Simulation summary

Formula	Space group	Functional	Result
Ag1 Cd1 F6	P-1, #2	DFT-r2SCAN	energy separation to the next valence band of the same spin 0.85 eV
Rb2 Sn2 Sr1 Te4	C2/m, #12	r2SCAN+rVV10 shifted to the HSE06 gap	calculated absorption edge offset above E_g 0.22 eV; optical absorption edge at 10 μm⁻¹ (direct transitions only) 1.66 eV; direct absorption coefficient at 589 nm 26 per μm; ideal solar conversion efficiency of a 0.5 micron thick PV cell without phonon-assisted absorption 27.2 %
Na2 S5 Si1 Ti1	Cmc2_1, #36	r2SCAN shifted to the HSE06 gap	real part of the refractive index for E ∥ a at 589 nm 2.71; refractive index along the b axis at 589 nm 2.56; refractive index for 589 nm light polarised parallel to the c-axis 2.44
CuSnSbTe3	P21/m	r2SCAN+rVV10	Cu 3d orbital occupancy per atom 9.8; E_F-referenced center of mass of the occupied Cu 3d partial DOS -2.64 eV; Sn 5s orbital occupancy per atom 1.9; E_F-referenced center of mass of the occupied Sn 5s partial DOS -6.63 eV; Sn 5p orbital occupancy per atom 2.0; Sb 5s orbital occupancy per atom 1.9
Ag2 Au1 Zn1	I4/mmm, #139	DFT-r2SCAN	average QTAIM atomic volume of Ag 16.7 Å^3; average QTAIM atomic volume of Au 20.5 Å^3; average QTAIM atomic volume of Zn 11.8 Å^3
V14WRu	Cmmm	DFT-r2SCAN	average QTAIM atomic volume of V 12.5 Å^3; average QTAIM atomic volume of W 19.8 Å^3; average QTAIM atomic volume of Ru 19.8 Å^3
Ca6 Cu1 Pd3	P2_1/m, #11	DFT-r2SCAN	DOS at E_F 0.48 per eV per atom
Cs2Pt3PaO12	R-3m	DFT-r2SCAN	magnetic polarization J 0.15 T; Fermi-level spin polarization -32 %